compound; symmetry; functional; remark; excess enthalpy over a mechanical mixture of Amm2 MgPb₃S₃Se and Amm2 ZnPb₃S₃Se [meV/atom]
MgZnPb₆S₆Se₂; Imm2, orthorhombic; r2SCAN+rVV10+SOC; doubtful: it includes the strain energy of another functional's geometry; 0.537